Relaxed structures from a DFT study of these cases, among others:
- a bilayer of PtSSe (S-Pt-Se from the bottom) on PtS2 in AbC AcB stacking; sites lettered from the bottom, anions in capitals, strained to a common lattice
- a bilayer of PtSSe (S-Pt-Se from the bottom) on PtS2 in AbC BaC stacking; sites lettered from the bottom, anions in capitals, strained to a common lattice
- a bilayer of PtSSe (S-Pt-Se from the bottom) on PtS2 midway between AbC AcB and AbC BaC stacking; sites lettered from the bottom, anions in capitals, strained to a common lattice
- a bilayer of PtSSe (S-Pt-Se from the bottom) on PtS2 in AbC CbA stacking; sites lettered from the bottom, anions in capitals, strained to a common lattice
- a bilayer of PtSSe (S-Pt-Se from the bottom) on PtS2 sliding from AbC AcB to AbC BaC stacking; sites lettered from the bottom, anions in capitals, strained to a common lattice
- a bilayer of PtSSe (S-Pt-Se from the bottom) on PtS2 with its upper layer shifted 1/6 of the cell's long diagonal from AbC CbA stacking; sites lettered from the bottom, anions in capitals, strained to a common lattice
- a bilayer of PtSSe (S-Pt-Se from the bottom) on PtS2 with its upper layer shifted 5/12 of the cell's long diagonal from AbC CbA stacking; sites lettered from the bottom, anions in capitals, strained to a common lattice
- a bilayer of PtSSe (S-Pt-Se from the bottom) on PtS2 with its upper layer shifted 7/12 of the cell's long diagonal from AbC CbA stacking; sites lettered from the bottom, anions in capitals, strained to a common lattice

They can include metastable forms, forms that only their symmetry keeps from distorting, and reference structures, such as a clean host or a free molecule. Many lattices were held, and may come from another functional.

A free-standing sheet (2 Pt, 3 S and 1 Se atoms), relaxed in r2SCAN+rVV10:
6
Lattice="3.0872 -1.7824 0 3.0872 1.7824 0 0 0 23" pbc="T T F"
S 0 0 7.095
Pt 2.058 0 8.322
S 4.116 0 9.55
S 4.116 0 13.28
Pt 2.058 0 14.527
Se 0 0 15.905

A free-standing sheet (2 Pt, 3 S and 1 Se atoms), relaxed in r2SCAN+rVV10 with the layers' lateral shift held:
6
Lattice="3.0872 -1.7824 0 3.0872 1.7824 0 0 0 23" pbc="T T F"
S 0.002 0 7.266
Pt 2.061 0 8.494
S 4.112 0 9.72
S 5.149 0 13.109
Pt 3.086 0 14.355
Se 1.027 0 15.734

A free-standing sheet (2 Pt, 3 S and 1 Se atoms), relaxed in r2SCAN+rVV10:
6
Lattice="3.0872 -1.7824 0 3.0872 1.7824 0 0 0 23" pbc="T T F"
S 0 0 7.528
Pt 2.058 0 8.759
S 4.116 0 9.98
S 0 0 12.848
Pt 4.116 0 14.092
Se 2.058 0 15.473

A free-standing sheet (2 Pt, 3 S and 1 Se atoms), relaxed in r2SCAN+rVV10 with the layers' lateral shift held:
6
Lattice="3.0872 -1.7824 0 3.0872 1.7824 0 0 0 23" pbc="T T F"
S 0 0 7.49
Pt 2.056 0 8.72
S 4.119 0 9.942
S 0.513 0 12.886
Pt 4.631 0 14.13
Se 2.574 0 15.51

A free-standing sheet (2 Pt, 3 S and 1 Se atoms), relaxed in r2SCAN+rVV10 with the layers' lateral shift held:
6
Lattice="3.0872 -1.7824 0 3.0872 1.7824 0 0 0 23" pbc="T T F"
S 0.001 0 7.454
Pt 2.056 0 8.683
S 4.117 0 9.907
S 1.03 0 12.922
Pt 5.144 0 14.165
Se 3.088 0 15.546

A free-standing sheet (2 Pt, 3 S and 1 Se atoms), relaxed in r2SCAN+rVV10 with the layers' lateral shift held:
6
Lattice="3.0872 -1.7824 0 3.0872 1.7824 0 0 0 23" pbc="T T F"
S 0.001 0 7.486
Pt 2.058 0 8.715
S 4.115 0 9.94
S 1.546 0 12.891
Pt 5.658 0 14.132
Se 3.601 0 15.514

A free-standing sheet (2 Pt, 3 S and 1 Se atoms), relaxed in r2SCAN+rVV10:
6
Lattice="3.0872 -1.7824 0 3.0872 1.7824 0 0 0 23" pbc="T T F"
S 0 0 7.523
Pt 2.058 0 8.753
S 4.116 0 9.978
S 2.058 0 12.854
Pt 0 0 14.094
Se 4.116 0 15.477

A free-standing sheet (2 Pt, 3 S and 1 Se atoms), relaxed in r2SCAN+rVV10 with the layers' lateral shift held:
6
Lattice="3.0872 -1.7824 0 3.0872 1.7824 0 0 0 23" pbc="T T F"
S 6.172 0 7.266
Pt 2.056 0 8.494
S 4.12 0 9.72
S 3.083 0 13.11
Pt 1.031 0 14.355
Se 5.147 0 15.735

A free-standing sheet (2 Pt, 3 S and 1 Se atoms), relaxed in rev-vdW-DF2:
6
Lattice="3.1045 -1.7924 0 3.1045 1.7924 0 0 0 23" pbc="T T F"
S 0 0 7.135
Pt 2.07 0 8.364
S 4.139 0 9.592
S 4.139 0 13.229
Pt 2.07 0 14.477
Se 0 0 15.865

A free-standing sheet (2 Pt, 3 S and 1 Se atoms), relaxed in rev-vdW-DF2 with the layers' lateral shift held:
6
Lattice="3.1045 -1.7924 0 3.1045 1.7924 0 0 0 23" pbc="T T F"
S 0.002 0 7.31
Pt 2.073 0 8.54
S 4.135 0 9.766
S 5.179 0 13.054
Pt 3.102 0 14.301
Se 1.032 0 15.69

A free-standing sheet (2 Pt, 3 S and 1 Se atoms), relaxed in rev-vdW-DF2:
6
Lattice="3.1045 -1.7924 0 3.1045 1.7924 0 0 0 23" pbc="T T F"
S 0 0 7.586
Pt 2.07 0 8.818
S 4.139 0 10.04
S 0 0 12.778
Pt 4.139 0 14.024
Se 2.07 0 15.416

A free-standing sheet (2 Pt, 3 S and 1 Se atoms), relaxed in rev-vdW-DF2 with the layers' lateral shift held:
6
Lattice="3.1045 -1.7924 0 3.1045 1.7924 0 0 0 23" pbc="T T F"
S 0 0 7.545
Pt 2.067 0 8.777
S 4.142 0 10
S 0.516 0 12.819
Pt 4.657 0 14.064
Se 2.589 0 15.456

A free-standing sheet (2 Pt, 3 S and 1 Se atoms), relaxed in rev-vdW-DF2 with the layers' lateral shift held:
6
Lattice="3.1045 -1.7924 0 3.1045 1.7924 0 0 0 23" pbc="T T F"
S 0.001 0 7.511
Pt 2.068 0 8.742
S 4.14 0 9.967
S 1.036 0 12.854
Pt 5.172 0 14.098
Se 3.105 0 15.49

A free-standing sheet (2 Pt, 3 S and 1 Se atoms), relaxed in rev-vdW-DF2 with the layers' lateral shift held:
6
Lattice="3.1045 -1.7924 0 3.1045 1.7924 0 0 0 23" pbc="T T F"
S 0.002 0 7.541
Pt 2.069 0 8.772
S 4.138 0 9.998
S 1.555 0 12.825
Pt 5.689 0 14.067
Se 3.622 0 15.459

A free-standing sheet (2 Pt, 3 S and 1 Se atoms), relaxed in rev-vdW-DF2:
6
Lattice="3.1045 -1.7924 0 3.1045 1.7924 0 0 0 23" pbc="T T F"
S 0 0 7.579
Pt 2.07 0 8.809
S 4.139 0 10.037
S 2.07 0 12.787
Pt 0 0 14.028
Se 4.139 0 15.421

A free-standing sheet (2 Pt, 3 S and 1 Se atoms), relaxed in rev-vdW-DF2 with the layers' lateral shift held:
6
Lattice="3.1045 -1.7924 0 3.1045 1.7924 0 0 0 23" pbc="T T F"
S 6.207 0 7.309
Pt 2.068 0 8.538
S 4.144 0 9.766
S 3.1 0 13.055
Pt 1.038 0 14.302
Se 5.176 0 15.691

A free-standing sheet (2 Pt, 3 S and 1 Se atoms), relaxed in optB86b-vdW:
6
Lattice="3.1021 -1.791 0 3.1021 1.791 0 0 0 23" pbc="T T F"
S 0 0 7.135
Pt 2.068 0 8.364
S 4.136 0 9.594
S 4.136 0 13.227
Pt 2.068 0 14.476
Se 0 0 15.865

A free-standing sheet (2 Pt, 3 S and 1 Se atoms), relaxed in optB86b-vdW with the layers' lateral shift held:
6
Lattice="3.1021 -1.791 0 3.1021 1.791 0 0 0 23" pbc="T T F"
S 0.002 0 7.306
Pt 2.071 0 8.536
S 4.131 0 9.764
S 5.175 0 13.057
Pt 3.1 0 14.304
Se 1.032 0 15.695

A free-standing sheet (2 Pt, 3 S and 1 Se atoms), relaxed in optB86b-vdW:
6
Lattice="3.1021 -1.791 0 3.1021 1.791 0 0 0 23" pbc="T T F"
S 0 0 7.578
Pt 2.068 0 8.812
S 4.136 0 10.034
S 0 0 12.783
Pt 4.136 0 14.031
Se 2.068 0 15.423

A free-standing sheet (2 Pt, 3 S and 1 Se atoms), relaxed in optB86b-vdW with the layers' lateral shift held:
6
Lattice="3.1021 -1.791 0 3.1021 1.791 0 0 0 23" pbc="T T F"
S 0 0 7.538
Pt 2.065 0 8.771
S 4.139 0 9.995
S 0.515 0 12.824
Pt 4.653 0 14.071
Se 2.587 0 15.463

A free-standing sheet (2 Pt, 3 S and 1 Se atoms), relaxed in optB86b-vdW with the layers' lateral shift held:
6
Lattice="3.1021 -1.791 0 3.1021 1.791 0 0 0 23" pbc="T T F"
S 0.001 0 7.503
Pt 2.066 0 8.735
S 4.137 0 9.961
S 1.035 0 12.86
Pt 5.168 0 14.105
Se 3.103 0 15.497

A free-standing sheet (2 Pt, 3 S and 1 Se atoms), relaxed in optB86b-vdW with the layers' lateral shift held:
6
Lattice="3.1021 -1.791 0 3.1021 1.791 0 0 0 23" pbc="T T F"
S 0.002 0 7.533
Pt 2.068 0 8.765
S 4.135 0 9.992
S 1.554 0 12.83
Pt 5.685 0 14.074
Se 3.619 0 15.467

A free-standing sheet (2 Pt, 3 S and 1 Se atoms), relaxed in optB86b-vdW:
6
Lattice="3.1021 -1.791 0 3.1021 1.791 0 0 0 23" pbc="T T F"
S 0 0 7.571
Pt 2.068 0 8.803
S 4.136 0 10.031
S 2.068 0 12.793
Pt 0 0 14.035
Se 4.136 0 15.428

A free-standing sheet (2 Pt, 3 S and 1 Se atoms), relaxed in optB86b-vdW with the layers' lateral shift held:
6
Lattice="3.1021 -1.791 0 3.1021 1.791 0 0 0 23" pbc="T T F"
S 6.202 0 7.305
Pt 2.066 0 8.535
S 4.14 0 9.763
S 3.097 0 13.058
Pt 1.037 0 14.305
Se 5.172 0 15.695

A free-standing sheet (2 Pt, 3 S and 1 Se atoms), relaxed in LDA:
6
Lattice="3.0789 -1.7776 0 3.0789 1.7776 0 0 0 23" pbc="T T F"
S 0 0 7.211
Pt 2.053 0 8.406
S 4.105 0 9.601
S 4.105 0 13.22
Pt 2.053 0 14.434
Se 0 0 15.789

A free-standing sheet (2 Pt, 3 S and 1 Se atoms), relaxed in LDA with the layers' lateral shift held:
6
Lattice="3.0789 -1.7776 0 3.0789 1.7776 0 0 0 23" pbc="T T F"
S 0.001 0 7.414
Pt 2.056 0 8.61
S 4.101 0 9.803
S 5.135 0 13.017
Pt 3.077 0 14.23
Se 1.025 0 15.587

A free-standing sheet (2 Pt, 3 S and 1 Se atoms), relaxed in LDA:
6
Lattice="3.0789 -1.7776 0 3.0789 1.7776 0 0 0 23" pbc="T T F"
S 0 0 7.731
Pt 2.053 0 8.93
S 4.105 0 10.12
S 0 0 12.697
Pt 4.105 0 13.911
Se 2.053 0 15.271

A free-standing sheet (2 Pt, 3 S and 1 Se atoms), relaxed in LDA with the layers' lateral shift held:
6
Lattice="3.0789 -1.7776 0 3.0789 1.7776 0 0 0 23" pbc="T T F"
S 0 0 7.693
Pt 2.049 0 8.891
S 4.108 0 10.082
S 0.511 0 12.736
Pt 4.618 0 13.949
Se 2.568 0 15.309

A free-standing sheet (2 Pt, 3 S and 1 Se atoms), relaxed in LDA with the layers' lateral shift held:
6
Lattice="3.0789 -1.7776 0 3.0789 1.7776 0 0 0 23" pbc="T T F"
S 0.002 0 7.655
Pt 2.05 0 8.853
S 4.106 0 10.046
S 1.027 0 12.775
Pt 5.129 0 13.986
Se 3.08 0 15.345

A free-standing sheet (2 Pt, 3 S and 1 Se atoms), relaxed in LDA with the layers' lateral shift held:
6
Lattice="3.0789 -1.7776 0 3.0789 1.7776 0 0 0 23" pbc="T T F"
S 0.002 0 7.686
Pt 2.052 0 8.884
S 4.104 0 10.079
S 1.542 0 12.744
Pt 5.642 0 13.953
Se 3.592 0 15.314

A free-standing sheet (2 Pt, 3 S and 1 Se atoms), relaxed in LDA:
6
Lattice="3.0789 -1.7776 0 3.0789 1.7776 0 0 0 23" pbc="T T F"
S 0 0 7.723
Pt 2.053 0 8.92
S 4.105 0 10.117
S 2.053 0 12.708
Pt 0 0 13.916
Se 4.105 0 15.277

A free-standing sheet (2 Pt, 3 S and 1 Se atoms), relaxed in LDA with the layers' lateral shift held:
6
Lattice="3.0789 -1.7776 0 3.0789 1.7776 0 0 0 23" pbc="T T F"
S 6.156 0 7.413
Pt 2.051 0 8.608
S 4.109 0 9.802
S 3.075 0 13.019
Pt 1.029 0 14.231
Se 5.133 0 15.588

A free-standing sheet (2 Pt, 3 S and 1 Se atoms), relaxed in r2SCAN+rVV10 with the layers' lateral shift held:
6
Lattice="3.0872 -1.7824 0 3.0872 1.7824 0 0 0 23" pbc="T T F"
S 3.088 1.78 7.369
Pt 2.057 -0.003 8.598
S 4.117 0.005 9.823
S 1.03 0.441 13.006
Pt 5.144 0.448 14.251
Se 3.087 0.448 15.631
